Simulation summary

BaS$_2$Sn (space group P2$_1$/c, monoclinic), (010) face, thickness t = 18.0 Å by PBEsol -> mean distance to the nearest neighbour 2.688 Å, distance between the film's outermost nuclei 15.13 Å, shortest distance between two atoms 2.521 Å
NiPd$_2$Pt$_5$Si$_8$ (space group Pm, monoclinic) by revPBE (remark: doubtful: it includes the strain energy of another functional's geometry) -> formation energy -0.6 eV per atom
W3Mo2 (space group Fmmm), (010) surface, 8.9 Å film by PBEsol -> surface energy 3.4 J/m²
diamond (C), (111) face, 4.1 Å thick hydrogen-passivated film by r2SCAN+rVV10 (remark: doubtful: it includes the strain energy of another functional's geometry) -> surface energy relative to the bulk and H2 molecules -0.716 J/m²
GaInSeTe (space group R3m, rhombohedral) by PET-OMAD-S+D3(BJ) (machine-learned potential) -> volume 27 Å³ per atom
rock-salt PbTe, (001) face, thickness t = 9.8 Å by LDA -> theoretical smallest direct gap 0.799 eV [observed: bulk PbTe (rocksalt, Fm-3m): smallest direct gap = 0.32 eV (300 K, direct)]
LuSbZr (space group I4/mmm, tetragonal), (100) face, thickness t = 6.4 Å by PBE -> mean distance to the nearest neighbour 3.039 Å, distance between the film's outermost nuclei 4.373 Å, shortest distance between two atoms 2.977 Å
NiAs-type PtSn, (11-20) face, thickness t = 4.1 Å by revPBE -> density of states within about 0.2 eV of the Fermi level 0.551 states/eV per atom
Na2O (space group Fm-3m), (111) surface, 16.0 Å film by HSE06@PBE -> theoretical band gap 3.1 eV
HfSn2Se6 (space group C2/m), sheet, 1 layer by optB88-vdW -> theoretical smallest direct gap 0.744 eV
tsumoite (BiTe), selenium replacing tellurium (site 2 of 3), doped with 16.7% selenium by PBE+D3(BJ) -> lattice constant a 4.389 Å, lattice constant c 23.49 Å, mean distance from the doped site to its 6 nearest neighbours 3.137 Å, change in volume per atom -2.514 %
MgO$_6$Sn$_5$ (space group Pmm2, orthorhombic), 2D sheet, 2L by PBE+D3(BJ) (remark: doubtful) -> electron affinity 2.8 eV